Simulation summary

Task: estimate the r2SCAN+rVV10 result for ordered SeI0.5Br0.5 in C2/c.
Answer: conduction-band effective mass 0.25 m_0

Task: estimate the HSE06 hybrid DFT result for NiS2O8 in R3.
Answer: calculated energy gap 1.40 eV

Task: estimate the r2SCAN meta-GGA result for CrTa5 in C2/m.
Answer: elastic stiffness C44 49.8 GPa, elastic stiffness C55 59.0 GPa, elastic stiffness C66 55.9 GPa, elastic stiffness C15 -1.0 GPa, elastic stiffness C25 5.1 GPa and elastic stiffness C35 -2.1 GPa

Q: What does r2SCAN meta-GGA give for PtRh3Ca2Sb4 in P-4m2?
A: The partial DOS of Ca 3d states at EF per eV and Ca atom is 0.32, the partial DOS of Rh 4d states at EF per eV and Rh atom is 0.60, the partial DOS of Pt 5d states at EF per eV and Pt atom is 0.41, the partial DOS of Sb 5s states at EF per eV and Sb atom is 0.051 and the partial DOS of Sb 5p states at EF per eV and Sb atom is 0.39.